Simulation summary

| Formula | Symmetry | Method | Remark | Pugh's ratio B/G | Speed of longitudinal sound waves [km s⁻¹] | Transverse sound velocity [km s⁻¹] | Average sound speed v_avg [km s⁻¹] | Characteristic Debye temperature Θ [K] | Minimum lattice thermal conductivity κ_min [W/mK] |
|---|---|---|---|---|---|---|---|---|---|
| Sc6NiGe2 | P-62m | r²SCAN | metallic, and in good metals electrons carry most of the heat | 2.32 | 5.53 | 2.89 | 3.24 | 355 | 0.85 |
| ZnCu₂SiTe₂Se₂ | C2 | r²SCAN | - | 2.15 | 4.30 | 2.30 | 2.57 | 267 | 0.60 |
| Ga₃Ag₂La₂ | C2/m | r²SCAN | metallic, and in good metals electrons carry most of the heat | 2.32 | 3.74 | 1.96 | 2.19 | 231 | 0.54 |
| Pd₂CaBaAs₂ | P-3m1 | r²SCAN | metallic, and in good metals electrons carry most of the heat | 2.40 | 4.17 | 2.16 | 2.42 | 250 | 0.57 |
| Mo₂Sc₅C₇ | Cmmm | r²SCAN | metallic, and in good metals electrons carry most of the heat | 1.72 | 8.10 | 4.63 | 5.15 | 659 | 1.8 |
| Sc4CoPd3 | P4/mmm | r²SCAN | metallic, and in good metals electrons carry most of the heat | 2.55 | 5.12 | 2.60 | 2.91 | 335 | 0.86 |
| AlV₄GeC₂ | P-6m2 | r²SCAN | metallic, and in good metals electrons carry most of the heat | 1.49 | 7.96 | 4.74 | 5.24 | 686 | 1.9 |
| Y₅Si₄ | P2₁/c | r²SCAN | - | 1.72 | 5.55 | 3.17 | 3.53 | 367 | 0.81 |
| Ta₂Sr₃O₇ | I4/mmm | r²SCAN | metallic, and in good metals electrons carry most of the heat | 2.13 | 6.05 | 3.25 | 3.63 | 449 | 1.2 |
| TaSnCrO₆ | P-31c | r2SCAN+U | - | 1.86 | 6.78 | 3.79 | 4.22 | 563 | 1.6 |
| zircon-type lutetium orthoarsenate | - | r²SCAN | - | 2.23 | 5.92 | 3.13 | 3.50 | 448 | 1.3 |
| Co2Ni4Zn | C2/m | r²SCAN | metallic, and in good metals electrons carry most of the heat | 2.27 | 5.92 | 3.12 | 3.49 | 469 | 1.4 |